{"compound": "C₆H₁₈Cr₂N₁₂", "space_group": "R3̄", "system": "under 4 GPa pressure", "method": "DFT (LDA)", "largest local spin magnetic moment μ_spin [Bohr magnetons]": 2.897}
{"compound": "NbW₄Mo₅", "space_group": "P4/mmm", "method": "MACE-MPA-0 (machine-learned potential)", "remark": "without LO-TO splitting", "highest phonon wavenumber at q = 0 (without LO–TO splitting) [cm⁻¹]": 266}